Calculated properties

PBE+D3(BJ) run on Re4S5SeTe2 (P3m1), at 2 GPa finished: mean atomic volume = 18.1 Å³/atom